Computed values

formula, system, method, remark, result
alpha-quartz silica, "F(O)-As(Si) associate, ground-state configuration in each charge state", DFT-r2SCAN, not checked against measurements, E(0/-2) - E_VBM 6.03 eV; rate of change with pressure of E_T − E_V for the (0/-2) level -49 meV/GPa; pressure coefficient of E_C − ε(0/-2) 142 meV/GPa
Al-doped monoclinic Hf0.5Zr0.5O2 (P21/c) with Al on 6.25% of cation sites and charge-compensating vacancies on 1.56% of O sites, "epitaxially strained to the (001) plane of the polar phase at +2% biaxial strain, in its own lowest-energy orientation, single Hf15Zr15Al2O63 SQS", r2SCAN+rVV10, -, effective coordination number (ECN) of Al 5.1; average first-shell bond length of Al 1.917 Å; effective coordination number (ECN) of Hf 6.5; average first-shell bond length of Hf 2.121 Å; effective coordination number (ECN) of Zr 6.5; average first-shell bond length of Zr 2.128 Å
"Br-covered Al(110) at a coverage of 8.9 Br atoms/nm², starting from the clean surface", "reaction 1/2 Br2(g) → Br(surface), 0.90 nm² surface cell", r2SCAN+rVV10, "this method missed its lab check; a rebuilt layer, which a real surface needn't reach", mean energy of reaction for building up this coverage from zero -2.07 eV; average ΔE of reaction over the coverage range from 6.7 per nm² to the present coverage -1.83 eV
organosilicate glass (SiCOH) with two methyl groups to three Si (modelled as Si27C18O45H54), "reaction Si-CH3 + HCl → Si-Cl + CH4 of one molecule with one Si-CH3 bond, at one 1.85 Å bond picked for a low product, with the attacked Si bonded to 3 O and 1 C, and the leaving C to 3 H and 1 Si at angles of 111°, 111° and 111° to the bond, at the transition state", r2SCAN+rVV10, the glass is a bond-switching model, net Bader charge of the silicon atom under attack 3.16 e; q_Bader(leaving C) -0.29 e; Bader charge q of the Cl from the incoming molecule -0.72 e; net Bader charge on the transferring H 0.02 e